DFT (LDA) predicts that LaH2I in R-3m has a m_h* (harmonic average over directions) of 1.186 m0.

DFT (LDA) gives MnAlSi in P4/nmm a magnetization M of 0.5 μB/atom.

OFR2 gives Cs8Rb2KNaAs4 in Imm2 (remark: doubtful: it includes the strain energy of another functional's geometry) a formation energy per atom of -0.4 eV atom⁻¹.

DFT-r2SCAN predicts that InSn2Te3 in P-3m1 has an electronic density of states near the Fermi level (within about 0.2 eV) of 0.357 states/eV per atom.

r2SCAN+D3(BJ) predicts that a two-dimensional structure of Sb6Se2Te7 in Cm (1L) (remark: doubtful) has an electron affinity (EA) of 4.2 eV.

HISS predicts that the (11-20) surface of Al4PAs3 in P3m1 (7.9 Å film) has an electron affinity (EA) of 3.6 eV.

HSEsol predicts that RuInO4 in P2/c (remark: not the ground state) has a maximum site-projected spin moment of 1.700 μ_B.

rev-vdW-DF2 predicts that Mo2WPt6Cu2Ni in Amm2 has an electronic density of states near the Fermi level (within about 0.4 eV) of 0.827 states/eV per atom.